A neutral U-on-Zn antisite defect in Ba2UZnO6 (barium uranium zinc oxide) [Fm-3m] (vs. pure elements, 40 atoms/cell) was studied in DFT-r2SCAN (remark: doubtful: the cell isn't fully relaxed), where its defect formation energy equals -5.82 eV.
The (010) surface of Au3GeSb [P-1] (18.7 Å film) was studied in DFT-r2SCAN (remark: doubtful), where its surface energy equals 0.42 J/m2.
Within DFT-PBEsol, a (001)-oriented surface of Rh-Ni-In compound Rh5NiIn6 [P2/m] (13.7 Å thick film) is found to have a density of states within about 0.2 eV of the Fermi level of 0.430 states/eV per atom.
Within vdW-DF2, a (010)-oriented surface of ordered In0.6Al0.4P0.6Sb0.4 [Cm] (4.2 Å thick film) is found to have an electron affinity of 3.88 eV.
A neutral vacancy on the N sublattice (3-fold site) in SrGeN2 [P21/c] (periodic cell with 32 atoms) was studied in DFT-PBEsol, where its net spin moment of the cell equals 1 μB and its largest spin moment on one atom equals 0.109 μB.
The (110) surface of Rb2TcCl2I4 [C2/m] (12.2 Å film) was studied in DFT-PBEsol, where its work function equals 5.18 eV.
A neutral vacancy on the Ge sublattice (next to 5 Ge, 3 Nb and 2 Ta) in ordered Ta0.5Nb0.5Ge2 [C2/m] (periodic cell with 48 atoms) was studied in DFT-r2SCAN, where its density of states within about 0.4 eV of the Fermi level equals 0.364 states/eV per atom.
the Ni-Cu compound Ni8Cu [I4/mmm] was studied in EAM (force field), where its elastic constant C44 equals 121.8 GPa, its Poisson's ratio (Hill average) equals 0.292, its longitudinal speed of sound in a polycrystal equals 5.673 km/s, its transverse speed of sound in a polycrystal equals 3.076 km/s and its elastic Debye temperature equals 459.4 K.
Within DFT (LDA), Mg substituting for W in 2H-WS2 [P63/mmc] (1 in 8) (remark: doubtful: it includes the strain energy of another functional's geometry) is found to have a substitution energy of 3.72 eV.
The (100) surface of Y2ScTe2 [P4/mbm] (12.0 Å film) was studied in DFT-PBEsol, where its work function equals 3.49 eV.
A neutral Pd-on-Ni antisite defect (next to 10 Ni and 2 Pt) in Pt-Pd-Ni compound PtPdNi3 [C2/m] (periodic cell with 30 atoms) was studied in AM05, where its density of states within about 0.4 eV of the Fermi level equals 1.515 states/eV per atom, its spin polarisation near the Fermi level equals -53.37 %, its net spin moment of the cell equals 16.43 μB and its largest spin moment on one atom equals 0.795 μB.
Within DFT-HSE06, the (110) surface of La3ScZn4 [P4/mmm] (12.3 Å film) is found to have a calculated band gap of 0.00 eV.